Formula  Space group  System  experimental value  Method  Remark  Result
Ca2Mg2CdCuS6  P31m  -  -  GGA-PBE  -  formation energy -1.14 eV/atom
SnGeSe2  Pmc2_1  two-dimensional crystal, 2 layers  -  rSCAN  doubtful  ionization energy 5.13 eV
CdHgS2  P3m1  -  -  HSE06@PBE  -  calculated band gap 1.14 eV
Nb2CN  P3m1  (11-20) surface, 8.2 Å film  -  GGA-PBE  -  surface energy 1.44 J/m2
MnZnTe2  R3m  -  -  GGA-PBEsol  not the ground state  lattice constant a 4.352 Å; lattice constant c 21.35 Å
CeNi2Ge2  I4/mmm  (100) surface, 6.1 Å film  -  GGA-PBEsol  -  density of states within about 0.2 eV of the Fermi level 1.883 states/eV per atom; spin polarisation near the Fermi level 53.26 %; largest spin moment on one atom 0.712 μB
Ga5PAs4  R3m  -  -  GGA-PBEsol  -  hole mass (harmonic mean over directions) 0.098 m_e; shear modulus (Hill average) 45.02 GPa; Young's modulus (Hill average) 111.9 GPa; elastic constant C11 139.8 GPa; elastic constant C12 42.51 GPa
Sn4GeSeTe4  R3m  (11-20) surface, 8.7 Å film  -  r²SCAN  -  calculated band gap 0.86 eV
AlIn4GaN6  Cm  -  -  PET-MAD-S 1.6 (machine-learned potential)  -  volume 13.8 Å³/atom
PbSiGe2  R3m  (11-20) surface, 8.3 Å film  -  LDA  doubtful: it includes the strain energy of another functional's geometry  surface energy 0.90 J/m2
AgAu7  Fm-3m  Cu-on-Au substitution (CuAu) (next to 2 Ag and 10 Au), 1 in 28  -  r²SCAN  -  lattice constant a 8.221 Å; mean distance from the doped site to its 12 nearest neighbours 2.857 Å; change in volume per atom -0.897 %
PtPd3Ni2Si3  Amm2  (010) surface, 15.9 Å film  -  GGA-PBE  -  work function 4.55 eV
Ta2Mo  Fmmm  (001) surface, 13.6 Å film  -  PW91  -  density of states within about 0.2 eV of the Fermi level 0.988 states/eV per atom
B1 AgBr  -  (001) surface, 5.8 Å film  bulk AgBr (Fm-3m): band gap = 2.71 eV (indirect)  HSE06@PBE  -  calculated band gap 2.56 eV
SrCd2Sb2  P-3m1  (11-20) surface, 7.2 Å film  -  GGA-PBE  -  electron affinity 3.65 eV
In5GaAlN7  R3m  neutral Al-on-In antisite (site 3 of 5), 42-atom cell  -  PBE0+D4  -  calculated widest gap near the Fermi level 1.666 eV; calculated gap between filled and empty levels 1.666 eV